{"formula": "cubic lanthanum aluminum oxide", "xc": "r2SCAN", "remark": "doubtful", "direction-averaged hole mass mh (harmonic mean) [m0]": 0.909}
{"formula": "hexagonal ScLiS2", "sg": "P-6m2", "xc": "LDA", "direction-averaged hole mass mh (harmonic mean) [m0]": 0.712}